Simulation summary

We ran DD-RSH-CAM on the palladium interstitial in O3W (P2_1/c, #14) (remark: a lower state may be missing; less sure for a partly filled d or f shell; a charge may not be stable; this method missed its lab check) and found that its trap level Et − Ev (+3/+2) is 2.13 eV, its trap depth Ec − Et (+3/+2) is 1.73 eV, its trap level Et − Ev (+2/+1) is 2.33 eV and its trap depth Ec − Et (+2/+1) is 1.53 eV. When an I atom (bonded to H, and to 2 Mo of the surface) of intact adsorbed HI on bare Mo(110) slab (surface coverage 0.89 nm⁻²) is calculated with RPBE ΔSCF on r2SCAN+rVV10 geometries (remark: not checked against measurements; at best metastable, as a reacted form is lower), the I 3d5/2 BE shift (after adding the work function of the surface without adsorbates, reference: I attached to H in HI vapor) is -2.17 eV.